DFT results

[PBEsol on r²SCAN+rVV10 geometries] shorted metal-ferroelectric-metal structure of Pca2_1 Hf0.5Zr0.5O2(001) with Mo(110) as top and bottom electrodes, 8 cation layers thick, ordered cation sublattice, bcc Mo matched to the film's in-plane cell, single-domain model with abrupt interfaces, polarization taken relative to cubic fluorite, Ti-substituted first electrode plane at the top interface, polarization pointing toward that interface (remark: the same calculation in HSE06 missed its lab check; a band edge is near the Fermi level in r2SCAN+rVV10, so carriers may spill into the film; electrons in the film probably pin an interface's barrier): Φ_n (P pointing away from the interface) = 1.23 eV, n-type SBH (polarization into the interface) = 0.26 eV, hole barrier Φ_h at the interface with negative bound polarization charge = 2.78 eV, p-type Schottky barrier with polarisation pointing towards the interface = 3.75 eV
[RPBE] Co diffusion along the Σ13 (510)[001] symmetric tilt grain boundary in fcc Cu (remark: the same calculation in r2SCAN missed its lab check): ΔE_seg (reference: most stable solute site in bulk Cu, negative = segregation favored) = 0.08 eV
[r2SCAN] S-decorated V_O near the interface between the (001) face of monoclinic HfO2 and amorphous SiO2, 0.2 Å from interface 1 in m-HfO2 (remark: one site in one model; a metastable level in HSE06; the defect moves or rebonds away from this site; includes a wider rearrangement of the stack; the same calculation in HSE06 missed its lab check): height of the +2/+1 charge-state transition level above the valence band maximum of monoclinic HfO2 = 2.08 eV, height of the +1/0 charge-state transition level above the valence band maximum of monoclinic HfO2 = 1.20 eV
[r²SCAN+rVV10] (101)-oriented alpha-cristobalite SiO2 with 4.9 Q3 Si-OH surface sites per nm², band of the skeletal bend at C bonded to three C and Hf (3 modes per cell) at the reacting site after the step O-H* + Hf(MeCp)2Me(OMe) → O-Hf(MeCp)2(OMe)* + CH4, slab model with a cell area of 1.6 nm² (remark: the product may have lower forms): contrib. of named motion to band = 49 %
[r²SCAN-D4//ωB97X-D3(BJ)] the gas-phase dissociative ionization e⁻ + NbCl5(thf) → NbCl5⁺ + THF + 2 e⁻, thf: tetrahydrofuran (remark: not checked against measurements): thermodynamic threshold (T = 0 K) = 10.95 eV
[RPBE] Ti diffusion along the Σ11 (332)[1-10] symmetric tilt grain boundary in fcc Al (remark: the same calculation in r2SCAN missed its lab check): ΔE_seg (reference: most stable solute site in bulk Al, negative = segregation favored) = -0.03 eV
[rev-vdW-DF2] reaction Pt(CH3)3(Cp)* → Pt(CH3)2(Cp)* + CH3* on Si-terminated PtSi(011) (axes b < a < c) precovered with 17.7 Pt per nm², periodic surface cell of 1.58 square nanometres (remark: this method missed its lab check on clean surfaces' barriers; an adsorbed state may be short-lived; the barrier may be far too high, as the path may not begin at the reactant's lowest pose): forward activation barrier from the adsorbed reactant = 0.90 eV
[r2SCAN] amorphous GaZnO_x (Ga/Zn = 5/1), O atom (neighbours Ga at 1.83 Å (which has 5 O), Ga at 1.90 Å (4 O), Zn at 1.99 Å (4 O); 1.79 Å from the defect) at an O vacancy with one H 3.9 Å away (charge -1; as H on metal; the missing O was bonded to 2 Ga and 2 Zn; the metals nearest to the vacant site are Ga at 1.4 Å, Ga at 1.7 Å, Ga at 2.1 Å, Ga at 3.0 Å and Ga at 3.6 Å) (remark: such values missed their lab check; a learned potential made the glass; metals trap two of the electrons): ¹⁷O NMR quadrupolar coupling parameter C_Q = 4.79 MHz, η (EFG) = 0.34